Au6Ba2SiGe [P4mm, tetragonal] / DFT-LDA / near-Fermi-level density of states (DOS, window half-width ≈ 0.2 eV) 0.486 states/eV per atom